Task: estimate the r2SCAN+rVV10//rev-vdW-DF2 result for the reaction Al(Me-amd)(CH3)2* → Al(Me-amd)(CH3)* + CH3* on Al-terminated NiAl(100) (Me-amd: N,N'-dimethylacetamidinate) (remark: the same calculation in rev-vdW-DF2 missed its lab check; close to its periodic image, so may depend on the cell's size).
Answer: activation barrier from the adsorbed reactant 0.56 eV and energy of the transition state relative to the gas-phase reactant -2.78 eV

Q: What does DFT (r2SCAN) give for Rh on the Zr site (Rh$_{\mathrm{Zr}}$) in hafnium zirconate (HfZrO$_{4}$) [Cmmm]?
A: The Bader charge of the Rh atom (defect charge +2) is 2.03 e, the Bader charge of the Rh atom (defect charge +1) is 1.89 e, the Bader charge of the Rh atom (defect charge 0) is 1.70 e, the Bader charge of the Rh atom (defect charge -1) is 1.44 e, the Bader charge of the Rh atom (defect charge -2) is 1.12 e and the Bader charge of the Rh atom (defect charge -3) is 0.78 e.